HSEsol predicts that orthorhombic Ba1 Cr2 O5 (space group #59) has a net magnetic moment μ of 0.00 μB per atom.